## strontium zirconium trioxide (space group Imma)
MS2 results
calculated bandgap: 3.8 eV